Computed values

- TaGe in I41md: GGA-PBEsol density 12.03 g/cm³, mean distance to the nearest neighbour 2.599 Å, lattice constant a 3.440 Å, lattice constant c 11.84 Å, mean distance from the Ge site to its 6 nearest neighbours 2.622 Å
- platinum monogermanide (PtGe) in F-43m: GGA-PBEsol density 10.41 g/cm³, mean distance to the nearest neighbour 2.403 Å, lattice constant a 5.549 Å, mean distance from the Pt site to its 4 nearest neighbours 2.403 Å
- Li3Zn in Fm-3m: GGA-PBEsol density 2.265 g/cm³, mean distance to the nearest neighbour 2.738 Å, lattice constant a 6.323 Å, mean distance from the Zn site to its 8 nearest neighbours 2.738 Å
- cadmium sulfide (CdS) in Cmc21: GGA-PBE density 4.582 g/cm³, mean distance to the nearest neighbour 2.570 Å, lattice constant a 4.204 Å, lattice constant b 7.281 Å, lattice constant c 6.842 Å, mean distance from the Cd site to its 4 nearest neighbours 2.571 Å; vs observed: CdS (hexagonal, P63mc): density = 4.8 g/cm³
- Mn3Al in I4/mmm: GGA-PBEsol density 6.645 g/cm³, mean distance to the nearest neighbour 2.531 Å, lattice constant a 3.761 Å, lattice constant c 6.778 Å, mean distance from the Al site to its 12 nearest neighbours 2.574 Å
- Sr2ZrSnO6 in Fm-3m: r²SCAN density 5.766 g/cm³, mean distance to the nearest neighbour 2.215 Å, lattice constant a 8.214 Å, shortest distance from Sn to another atom 2.040 Å
- B2 nickel monoaluminide, (001) biaxial strain, ε = -1%: GGA-PBE density 5.902 g/cm³, mean distance to the nearest neighbour 2.502 Å, shortest distance from Al to its first shell of neighbours 2.502 Å, longest distance from Al to its first shell of neighbours 2.502 Å, strain normal to the (001) plane 1.589 %; vs observed: unstrained NiAl (B2, Pm-3m): density = 5.9 g/cm³
- SiGe in P63/mmc: GGA-PBEsol density 4.727 g/cm³, mean distance to the nearest neighbour 2.606 Å, lattice constant a 3.731 Å, lattice constant c 5.869 Å, shortest distance from Si to another atom 2.606 Å
- SnBiVTe4 in R3m: rev-vdW-DF2 density 6.995 g/cm³, mean distance to the nearest neighbour 2.947 Å, lattice constant a 4.241 Å, lattice constant c 40.64 Å, mean distance from the V site to its 6 nearest neighbours 2.829 Å
- In2GeSnO7 in Cm: GGA-PBE density 5.640 g/cm³, mean distance to the nearest neighbour 1.907 Å, lattice constant a 6.698 Å, lattice constant b 9.082 Å, lattice constant c 5.259 Å, β of the conventional cell 101.2 °
- spinel CdIn2O4 in Fd-3m, +0.75% biaxial strain in the (110) plane: GGA-PBE density 6.642 g/cm³, mean distance to the nearest neighbour 2.215 Å, shortest distance from In to its first shell of neighbours 2.210 Å, longest distance from In to its first shell of neighbours 2.220 Å; vs observed: unstrained CdIn2O4 (spinel, Fd-3m): density = 6.92 g/cm³ (powder)
- GaAl5Sb3As3 in P3m1: r²SCAN density 4.210 g/cm³, mean distance to the nearest neighbour 2.525 Å, lattice constant a 4.195 Å, lattice constant c 20.57 Å, mean distance from the Sb site to its 4 nearest neighbours 2.626 Å
- BaSr2Pb3O9 in P-3m1: GGA-PBE density 7.434 g/cm³, mean distance to the nearest neighbour 2.297 Å, lattice constant a 6.093 Å, lattice constant c 7.491 Å, mean distance from the Pb site to its 6 nearest neighbours 2.159 Å
- Bi4NO4Br in C2/m: GGA-PBEsol density 9.230 g/cm³, mean distance to the nearest neighbour 2.310 Å, lattice constant a 11.84 Å, lattice constant b 3.596 Å, lattice constant c 8.529 Å, β of the conventional cell 99.92 °
- NbTaW2 in Cmm2: GGA-PBEsol density 16.11 g/cm³, mean distance to the nearest neighbour 2.732 Å, lattice constant a 3.198 Å, lattice constant b 4.557 Å, lattice constant c 9.074 Å, mean distance from the Nb site to its 14 nearest neighbours 2.988 Å
- SbB7N8 in Amm2: rev-vdW-DF2 density 3.182 g/cm³, mean distance to the nearest neighbour 1.488 Å, lattice constant a 2.583 Å, lattice constant c 9.543 Å, mean distance from the Sb site to its 3 nearest neighbours 2.005 Å